DFT results

Q: What does rev-vdW-DF2//r2SCAN+rVV10 give for Br/Ir(100) with 13.6 Br atoms nm⁻² adsorbed on the originally clean surface (1.18 nm² slab cell) (remark: a rebuilt layer, which a real surface needn't reach; r2SCAN+rVV10 missed its lab check on level shifts)?
A: The φ is 5.95 eV and the work function shift with respect to the unmodified surface is 0.15 eV.

Task: estimate the RPBE//r2SCAN+rVV10 result for the (010) surface of NiSi (indexed in Pnma with b as the shortest axis), initially clean, following adsorption of 28.3 oxygen atoms per nm² (1.13 nm² slab cell) (remark: a rebuilt layer, which a real surface needn't reach; r2SCAN+rVV10's magnetism here may be an artefact; the starting surface has a lower form).
Answer: φ 4.43 eV and work function shift with respect to the unmodified surface -0.12 eV

Task: estimate the RPBE on rescaled r2SCAN geometries result for an unsupported 0.66-nm-thick nanosheet with (112) faces, made of Nb1 P1 in I4_1md (6 atomic layers thick, inequivalent surfaces, Nb-terminated top covered by an ordered fluorine overlayer at 3.4 atoms nm⁻²) (remark: this method missed its lab check on elements' work functions).
Answer: average work function of the top and bottom surfaces 4.33 eV

Task: estimate the r²SCAN result for a free-standing 1.73 nm thick (111) film of AuAl2 in Fm-3m (15 atomic layers, both faces Al-terminated and cut 0.87 Å above the next Au layer) (remark: this method missed its lab check on elements' work functions).
Answer: electron work function 4.53 eV

Task: estimate the r2SCAN+rVV10 result for O/Au(111) with 4.6 O atoms nm⁻² adsorbed on the originally clean surface (0.87 nm² slab cell) (remark: a rebuilt layer, which a real surface needn't reach; this method missed its lab check on level shifts).
Answer: φ 5.84 eV and work function shift with respect to the unmodified surface 0.57 eV

Q: What does rev-vdW-DF2 give for an adlayer of dmap on Al-terminated Ni2Al3(10-11) (1.93 nm² cell, dmap: 1-dimethylamino-2-propoxide)?
A: The work function for an areal density of 2.1 adsorbates per nm² is 1.92 eV, the q_Bader per adsorbate (average, 2.1 nm⁻²) is -1.09 e, the work function for an areal density of 2.6 adsorbates per nm² is 2.61 eV, the q_Bader per adsorbate (average, 2.6 nm⁻²) is -0.97 e, the work function for an areal density of 4.1 adsorbates per nm² is 2.84 eV and the q_Bader per adsorbate (average, 4.1 nm⁻²) is -0.92 e.

Q: What does RPBE//r2SCAN+rVV10 give for Cl/Rh(100) with 7.0 Cl atoms nm⁻² adsorbed on the originally clean surface (1.15 nm² slab cell) (remark: r2SCAN+rVV10 missed its lab check on level shifts; r2SCAN+rVV10's magnetism here may be an artefact)?
A: The φ is 4.58 eV and the work function shift with respect to the unmodified surface is -0.34 eV.

Q: What does RPBE//r2SCAN+rVV10 give for Br/Al(100) with 6.3 Br atoms nm⁻² adsorbed on the originally clean surface (1.27 nm² slab cell) (remark: a rebuilt layer, which a real surface needn't reach; r2SCAN+rVV10 missed its lab check on level shifts)?
A: The φ is 5.38 eV and the work function shift with respect to the unmodified surface is 1.14 eV.

Q: What does rev-vdW-DF2//r2SCAN+rVV10 give for initially bare Ru(10-10), after adsorbing 6.5 N per nm² (0.92 nm² cell) (remark: r2SCAN+rVV10 missed its lab check on level shifts; r2SCAN+rVV10's magnetism here may be an artefact)?
A: The φ is 5.80 eV and the work function shift with respect to the unmodified surface is 0.79 eV.

Q: What does r²SCAN give for an unsupported 1.25-nm-thick nanosheet with (110) faces, made of Al2 Pt1 in Fm-3m (6-atomic-layer-thick film) (remark: this method missed its lab check on elements' work functions)?
A: The electron work function is 4.61 eV.

Q: What does PBEsol on rescaled r2SCAN geometries give for a free-standing [0001] nanowire (d = 0.65 nm) of N1 Ta2 in P-3m1 (12 atoms per unit cell, composition Ta8N4) (remark: this method missed its lab check on elements' work functions)?
A: The electron work function is 3.61 eV.

Q: What does rev-vdW-DF2//r2SCAN+rVV10 give for F/Ag(111) with 1.2 F atoms nm⁻² adsorbed on the originally clean surface (0.86 nm² slab cell) (remark: r2SCAN+rVV10 missed its lab check on level shifts)?
A: The φ is 5.08 eV and the work function shift with respect to the unmodified surface is 0.34 eV.